Simulation summary

* aminated m-HfO2(001) (3.8 μ-NH2 nm⁻², 3.8 μ-OH nm⁻²), surface Hf atom (bonded to 5 O, and to O of the adsorbate; 1.4 Å below the adsorbate-free surface's top heavy atom) beside reacted W(CO)6 (turned into C6H2NO6W (with NH2 from the slab, on Hf)), surface concentration Γ = 0.95 nm⁻²: PBEsol ΔSCF on r2SCAN+rVV10 geometries (remark: its lab check passed, but had no case like this; the surface is metastable, as it has a lower form; other products may be lower; less sure for a transition metal in a compound) core-level Hf 4f7/2 binding-energy shift (relative to the substrate's own line) -0.05 eV
* reaction Cu(P(CH3)3)(Cp)* + H* → Cu(P(CH3)3)* + CpH* on Al-terminated θ-CuAl2(001) precovered with 16.4 H per nm², slab cell with a surface area of 1.83 nm²: harmonic transition-state theory on optB88-vdW//rev-vdW-DF2 (remark: the same calculation in rev-vdW-DF2 missed its lab check on clean surfaces' barriers; the surface itself rearranges; the layer rearranges into a higher form than its reference, and a lower one may exist; the barrier may be too high, as the path starts above the reactants' lowest state; may include a further rebuilding of the surface; DFT didn't follow the whole path; may be too fast, as any rise to the separated fragments isn't counted) log10 of the forward rate constant in s⁻¹ (200 °C, per site at unit coverages) 5.8, log10 of the forward rate constant in s⁻¹ (300 °C, per site at unit coverages) 7.3, log10 of the forward rate constant in s⁻¹ (400 °C, per site at unit coverages) 8.3
* gaseous SnMe3(CF3), name: trimethyl(trifluoromethyl)tin: binary-encounter-Bethe (BEB) theory on Hartree-Fock orbitals with an ωB97M-V threshold (remark: not checked against measurements) total electron-impact ionization cross section at 12 eV 0.316 Å², total electron-impact ionization cross section at 15 eV 1.27 Å²
* amorphous In-Ga-Zn oxide (In:Ga:Zn = 1:4:1), O atom (bonded to 1 In, 1 Ga and 1 Zn; 3.20 Å from the defect) at an O vacancy (charge +2; the missing O was bonded to 2 Ga and 1 Zn; nearest metals Zn at 2.0 Å, Ga at 2.3 Å, Ga at 2.6 Å, In at 3.0 Å and Ga at 3.7 Å): LAK on r2SCAN geometries (remark: such values missed their lab check; a learned potential made the glass; includes a lasting rearrangement of the glass) quadrupole coupling C_Q of ¹⁷O 5.15 MHz
* amorphous multicomponent oxide with In, Ga and Zn cations in a mole ratio of 2:1:3, O atom (bonded to 1 In and 3 Zn; 3.36 Å from the defect) at an O vacancy holding one H (charge +1; as H on metal; the missing O was bonded to 1 In and 2 Zn; nearest metals Zn at 1.8 Å, In at 2.0 Å, Zn at 2.6 Å, Zn at 3.4 Å and Zn at 3.4 Å): LAK on r2SCAN geometries (remark: such values missed their lab check; a learned potential made the glass) quadrupole coupling C_Q of ¹⁷O 2.58 MHz
* defect complex of C_O and H near the interface of amorphous Al2O3 on amorphous InGaZnO4, z = 6.3 Å into amorphous InGaZnO4, with z = 0 at interface 2: HSE06 (remark: one site in one model; the passivant doesn't stay bonded at the defect; this method missed its lab check) isotropic C-13 hyperfine coupling of the atom with the most spin (charge state +4) -10.4 MHz
* gaseous RhCp(NMe3), name: (cyclopentadienyl)(trimethylamine)rhodium: G0W0@ωB97X-D3(BJ)//ωB97X-D3(BJ) (remark: not checked against measurements) binding energy of occupied level 7 (counted from the highest, with levels of like energy grouped) 8.4 eV, binding energy of occupied level 8 (counted from the highest, with levels of like energy grouped) 9.1 eV, binding energy of occupied level 9 (counted from the highest, with levels of like energy grouped) 9.6 eV, binding energy of occupied level 10 (counted from the highest, with levels of like energy grouped) 10.7 eV, binding energy of occupied level 11 (counted from the highest, with levels of like energy grouped) 11.0 eV, binding energy of occupied level 12 (counted from the highest, with levels of like energy grouped) 12.3 eV
* bare Ru(0001), intact adsorbed BuPO3H2, coverage 0.63 per nm²: r2SCAN on r2SCAN+rVV10 geometries work function with the adsorbate 4.23 eV